Computed values

With r2SCAN, we obtain for SnPtPd₄ (Cmmm) a formation energy per atom of -0.32 eV atom⁻¹.
Calculations on OsCuTlBr₆ (P312) with r²SCAN+rVV10 yield a N(EF) including spin-orbit coupling of 0.50 per eV per atom.
Calculations on B2 IrZr with r2SCAN yield a C_abs/V of a small sphere in water (400–700 nm) of 18 μm²/μm³ and a C_abs/V of a small sphere in water (700–1350 nm) of 4.5 μm²/μm³.
Calculations on MnSc2CrO6 (P21/c) with r²SCAN+U yield a largest sphere-integrated spin magnetic moment of 3.32 μ_B, an average spin splitting in the highest 1 eV of occupied states of 0.039 eV, a mean spin-splitting energy over the first 1 eV of the unoccupied bands of 0.005 eV and a stabilization energy of the best altermagnetic state over the best competing magnetic state of 2.4 meV per magnetic atom.
With r2SCAN, we obtain for Pd₉Fe₂Mn (P4/mmm) a single-crystal elastic constant C11 of 236 GPa, a single-crystal elastic constant C12 of 151 GPa, a single-crystal elastic constant C13 of 150 GPa, a single-crystal elastic constant C33 of 237 GPa, a single-crystal elastic constant C44 of 94.7 GPa and a single-crystal elastic constant C66 of 95.0 GPa.
With r²SCAN+rVV10, we obtain for copper(I) telluride (C2/m) a single-crystal elastic constant C11 of 132 GPa, a single-crystal elastic constant C12 of 46.8 GPa, a single-crystal elastic constant C13 of 12.9 GPa, a single-crystal elastic constant C22 of 95.6 GPa, a single-crystal elastic constant C23 of 21.1 GPa and a single-crystal elastic constant C33 of 39.6 GPa.
With r2SCAN, we obtain for Na2Cr2SbS6 (C2/m) an unsigned quadrupole coupling constant (QCC) of Cr of 3.17 MHz, a highest ν_NQR(Cr) of 1.61 MHz, an EFG tensor eigenvalue Vzz for Sb of -4.13 ×10²¹ V/m², a (Vxx − Vyy)/Vzz at the Sb site of 0.39, an unsigned quadrupole coupling constant (QCC) of Sb of 54.3 MHz and a highest ν_NQR(Sb) of 15.8 MHz.
Calculations on Y₂CSe (R3̄m) with r²SCAN shifted to the HSE06 gap yield a RI (long-wavelength limit) of 3.46, an electronic dielectric constant of 12.0, a RI at 589 nm of 3.36, a long-wavelength Δn of 0.273, a birefringence (λ = 589 nm) of 0.317 and a photon energy at which the direct absorption coefficient reaches 1 μm⁻¹ of 0.85 eV.
Calculations on Cd₂HgS₃ (Cc) with r²SCAN+rVV10 yield a bulk modulus of 63 GPa.
Calculations on PdPt2F9 (C2) with HSE06 yield a max abs(m) in Pd atomic spheres of 0.82 μ_B.
With r²SCAN+U, we obtain for lammerite (Cu3(AsO4)2) (P21/c) a 3d-projected electron count per Cu site in the occupied bands of 9.2, a band center ε_3d − E_VBM of occupied Cu states of -3.16 eV, a 4s-projected electron count per As site in the occupied bands of 0.5, a band center ε_4s − E_VBM of occupied As states of -8.93 eV, a 4p-projected electron count per As site in the occupied bands of 1.2 and a band center ε_4p − E_VBM of occupied As states of -5.07 eV.
With r2SCAN, we obtain for beta-magnesium sulfate a 3p-projected electron count per S site in the occupied bands of 1.2, a band center ε_3p − E_VBM of occupied S states of -6.13 eV, a 2p-projected electron count per O site in the occupied bands of 5.0 and a band center ε_2p − E_VBM of occupied O states of -2.84 eV.
Calculations on SrAg2NpBr8 (P-1) with r²SCAN+rVV10 yield a nearest-neighbour Ag–Br distance of 2.60 Å, a nearest-neighbour Np–Br distance of 2.74 Å and a nearest-neighbour Sr–Br distance of 2.99 Å.
With r2SCAN, we obtain for InTi₆Si (P6̄m2) a ρλ figure of merit along the worst transport axis of 37.6 ×10⁻¹⁶ Ω m².
With r2SCAN, we obtain for Ga₂Sr₃GeSi (Imm2) a Sr-4d N(EF) per eV per Sr atom of 0.34, a Ga-4s N(EF) per eV per Ga atom of 0.038, a Ga-4p N(EF) per eV per Ga atom of 0.20, a Ge-4s N(EF) per eV per Ge atom of 0.002, a Ge-4p N(EF) per eV per Ge atom of 0.14 and a Si-3p N(EF) per eV per Si atom of 0.14.
With r2SCAN, we obtain for Ca3Ag4Zn4 (C2/m) a ρλ figure of merit along the worst transport axis of 18.2 ×10⁻¹⁶ Ω m².
With r²SCAN+U, we obtain for Ta₂Fe₂O₇ (C2/m) an energy separation to the next valence band of the same spin of 0.05 eV.
With r²SCAN+U, we obtain for MnCu₂O₄ (I4₁/amd) a largest sphere-integrated spin magnetic moment of 3.75 μ_B.
With r2SCAN, we obtain for Ga₃IrBa₄ (Pmm2) a bulk modulus of 27 GPa.
With GW (G₀W₀@r²SCAN), we obtain for BaNi₂As₂O₈ (R3̄) a calculated direct gap Eg^dir of 4.58 eV, a quasiparticle weight at the valence band maximum of 0.70 and a QP weight at the CBM of 0.82.
Calculations on Zr₄Mg₃ (P6₃/m) with r2SCAN yield a cell volume per atom of 22.7 Å^3/atom.
With r²SCAN+U, we obtain for SrMgNiP₂O₈ (P1̄) a density of states effective mass for electrons of 17 m_e, a 300 K effective density of conduction-band states NC of 1.8e+21 per cm³, a ΔE to next CB (same spin) of 0.10 eV, an effective mass of holes of 11 m_e, a valence-band density-of-states effective mass of 8.8 m_e and a 300 K effective density of valence-band states NV of 6.6e+20 per cm³.
Calculations on Cr₂AuS₄ (Fd3̄m) with r2SCAN yield a (Vxx − Vyy)/Vzz at the S site of 0.00, an unsigned quadrupole coupling constant (QCC) of S of 8.49 MHz and a highest ν_NQR(S) of 4.24 MHz.
Calculations on K3Ag (Fm-3m) with r2SCAN yield an average atomic basin volume of potassium from Bader analysis of 32.0 Å³ and an average atomic basin volume of silver from Bader analysis of 81.6 Å³.